Computed values

Task: estimate the DD-PBE0 on HSE06 geometries result for a defect pair of a substitutional O impurity at the P site and a substitutional S impurity at the P site in gallium phosphide (GaP) (charge +1, spin 1/2, about Cs symmetry, nucleus: S with 4 Ga at 2.42 to 2.46 Å, part of the defect, 2.46 Å from the atom with the most spin) (remark: this charge is never the stable one).
Answer: quadrupole coupling eQVzz/h of ³³S 2.02 MHz and net spin on the atom (in its Voronoi cell) 0.057 electrons

Task: estimate the PBEsol on HSE06 geometries result for Mn on Ga's site next to S on N's site in wurtzite GaN (P63mc) (charge 0, spin 5/2, about Cs symmetry, nucleus: S with 3 Ga at 2.23 to 2.25 Å and 1 Mn at 2.33 Å, part of the defect, 2.33 Å from the atom with the most spin).
Answer: quadrupole coupling eQVzz/h of ³³S 6.70 MHz and net spin on the atom (in its Voronoi cell) 0.101 electrons

Q: What does HSE give for a defect pair of a substitutional O impurity at the P site and a substitutional S impurity at the P site in indium phosphide (InP) (charge +1, spin 1/2, about Cs symmetry, nucleus: S with 4 In at 2.63 to 2.72 Å, part of the defect, 2.72 Å from the atom with the most spin) (remark: this charge is never the stable one)?
A: The quadrupole coupling eQVzz/h of ³³S is 2.59 MHz, the field-gradient asymmetry η is 0.76, the net spin on the atom (in its Voronoi cell) is 0.029 electrons, the net s spin on the atom (in its PAW sphere) is 0.004 electrons, the net p spin on the atom (in its PAW sphere) is 0.012 electrons and the net d spin on the atom (in its PAW sphere) is 0.001 electrons.

Task: estimate the r2SCAN on HSE06 geometries result for a defect pair of a substitutional N impurity at the O site and a substitutional S impurity at the O site in monoclinic hafnium oxide (charge 0, spin 1/2, on the O site with 4 Hf at a mean 2.20 Å and the O site with 3 Hf at a mean 2.08 Å, about C1 symmetry, nucleus: S with 5 Hf at 2.43 to 3.07 Å, 1 N at 2.49 Å and 3 O at 2.62 to 2.72 Å, part of the defect, 2.49 Å from the atom with the most spin) (remark: this charge is never the stable one).
Answer: quadrupole coupling eQVzz/h of ³³S -17.9 MHz and net spin on the atom (in its Voronoi cell) 0.374 electrons